Simulation summary

HfTi2As2 in P4/mbm by r2SCAN -> plasma frequency 2.50 eV, root-mean-square Fermi velocity 3.06 ×10⁵ m/s, resistivity–mean free path product (ρλ) 27.4 ×10⁻¹⁶ Ω m², min. plasma freq. 2.38 eV, maximum Drude plasma frequency 2.55 eV, electrical resistivity times electron mean free path (ρ·λ) for transport along the best axis 26.5 ×10⁻¹⁶ Ω m²
Ca2CoRh2Ir2B4 in Fmmm by r2SCAN -> plasma frequency 3.11 eV, root-mean-square Fermi velocity 3.66 ×10⁵ m/s, resistivity–mean free path product (ρλ) 21.5 ×10⁻¹⁶ Ω m², min. plasma freq. 2.25 eV, maximum Drude plasma frequency 3.80 eV, electrical resistivity times electron mean free path (ρ·λ) for transport along the best axis 16.1 ×10⁻¹⁶ Ω m²
Ag2SnSe2 in C2/c by r2SCAN+rVV10 -> plasma frequency 0.55 eV, root-mean-square Fermi velocity 3.54 ×10⁵ m/s, resistivity–mean free path product (ρλ) 602 ×10⁻¹⁶ Ω m², min. plasma freq. 0.41 eV, maximum Drude plasma frequency 0.69 eV, electrical resistivity times electron mean free path (ρ·λ) for transport along the best axis 415 ×10⁻¹⁶ Ω m²
NbPt2Cu in P4/mmm by r2SCAN -> plasma frequency 6.07 eV, root-mean-square Fermi velocity 5.81 ×10⁵ m/s, resistivity–mean free path product (ρλ) 8.32 ×10⁻¹⁶ Ω m², min. plasma freq. 5.30 eV, maximum Drude plasma frequency 6.42 eV, electrical resistivity times electron mean free path (ρ·λ) for transport along the best axis 7.47 ×10⁻¹⁶ Ω m²
Sc5ZrZn6 in Cmmm by r2SCAN -> plasma frequency 3.68 eV, root-mean-square Fermi velocity 3.79 ×10⁵ m/s, resistivity–mean free path product (ρλ) 14.7 ×10⁻¹⁶ Ω m², min. plasma freq. 3.44 eV, maximum Drude plasma frequency 3.94 eV, electrical resistivity times electron mean free path (ρ·λ) for transport along the best axis 12.8 ×10⁻¹⁶ Ω m²
Ti2TaGe6 in C222 by r2SCAN -> plasma frequency 4.28 eV, root-mean-square Fermi velocity 6.08 ×10⁵ m/s, resistivity–mean free path product (ρλ) 17.3 ×10⁻¹⁶ Ω m², min. plasma freq. 4.08 eV, maximum Drude plasma frequency 4.39 eV, electrical resistivity times electron mean free path (ρ·λ) for transport along the best axis 16.2 ×10⁻¹⁶ Ω m²
MgSn4 in I4/mmm by r2SCAN -> plasma frequency 5.60 eV, root-mean-square Fermi velocity 12.9 ×10⁵ m/s, resistivity–mean free path product (ρλ) 21.9 ×10⁻¹⁶ Ω m², min. plasma freq. 3.11 eV, maximum Drude plasma frequency 8.65 eV, electrical resistivity times electron mean free path (ρ·λ) for transport along the best axis 10.3 ×10⁻¹⁶ Ω m²
FeCoNiIr in Pmmm by r2SCAN -> plasma frequency 6.15 eV, root-mean-square Fermi velocity 4.61 ×10⁵ m/s, resistivity–mean free path product (ρλ) 6.82 ×10⁻¹⁶ Ω m², min. plasma freq. 6.01 eV, maximum Drude plasma frequency 6.30 eV, electrical resistivity times electron mean free path (ρ·λ) for transport along the best axis 6.41 ×10⁻¹⁶ Ω m²
CaAg2SbS4 in I-4m2 by r2SCAN -> plasma frequency 3.33 eV, root-mean-square Fermi velocity 5.10 ×10⁵ m/s, resistivity–mean free path product (ρλ) 23.4 ×10⁻¹⁶ Ω m², min. plasma freq. 1.81 eV, maximum Drude plasma frequency 3.88 eV, electrical resistivity times electron mean free path (ρ·λ) for transport along the best axis 17.7 ×10⁻¹⁶ Ω m²
SrCu2Ga3 in Cmcm by r2SCAN -> plasma frequency 3.09 eV, root-mean-square Fermi velocity 5.87 ×10⁵ m/s, resistivity–mean free path product (ρλ) 32.9 ×10⁻¹⁶ Ω m², min. plasma freq. 1.87 eV, maximum Drude plasma frequency 3.75 eV, electrical resistivity times electron mean free path (ρ·λ) for transport along the best axis 23.3 ×10⁻¹⁶ Ω m²
Ba3Pt2Sn3 in Cmcm by r2SCAN -> plasma frequency 2.74 eV, root-mean-square Fermi velocity 4.15 ×10⁵ m/s, resistivity–mean free path product (ρλ) 29.2 ×10⁻¹⁶ Ω m², min. plasma freq. 1.70 eV, maximum Drude plasma frequency 3.56 eV, electrical resistivity times electron mean free path (ρ·λ) for transport along the best axis 17.2 ×10⁻¹⁶ Ω m²
Sr2MgPd4Ge3 in P-4m2 by r2SCAN -> plasma frequency 4.49 eV, root-mean-square Fermi velocity 5.46 ×10⁵ m/s, resistivity–mean free path product (ρλ) 14.0 ×10⁻¹⁶ Ω m², min. plasma freq. 3.64 eV, maximum Drude plasma frequency 4.86 eV, electrical resistivity times electron mean free path (ρ·λ) for transport along the best axis 11.6 ×10⁻¹⁶ Ω m²
HfMnAs2 in P-3m1 by r2SCAN -> plasma frequency 3.22 eV, root-mean-square Fermi velocity 5.28 ×10⁵ m/s, resistivity–mean free path product (ρλ) 26.2 ×10⁻¹⁶ Ω m², min. plasma freq. 2.47 eV, maximum Drude plasma frequency 3.54 eV, electrical resistivity times electron mean free path (ρ·λ) for transport along the best axis 22.5 ×10⁻¹⁶ Ω m²
BaRhZn2In in P4/mmm by r2SCAN -> plasma frequency 2.90 eV, root-mean-square Fermi velocity 4.11 ×10⁵ m/s, resistivity–mean free path product (ρλ) 27.9 ×10⁻¹⁶ Ω m², min. plasma freq. 2.88 eV, maximum Drude plasma frequency 2.94 eV, electrical resistivity times electron mean free path (ρ·λ) for transport along the best axis 25.3 ×10⁻¹⁶ Ω m²
SrAgAu2In in I-4m2 by r2SCAN -> plasma frequency 5.32 eV, root-mean-square Fermi velocity 9.14 ×10⁵ m/s, resistivity–mean free path product (ρλ) 16.2 ×10⁻¹⁶ Ω m², min. plasma freq. 4.88 eV, maximum Drude plasma frequency 5.53 eV, electrical resistivity times electron mean free path (ρ·λ) for transport along the best axis 14.8 ×10⁻¹⁶ Ω m²
TiCoRhZn in F-43m by r2SCAN -> plasma frequency 2.62 eV, root-mean-square Fermi velocity 3.88 ×10⁵ m/s, resistivity–mean free path product (ρλ) 30.2 ×10⁻¹⁶ Ω m²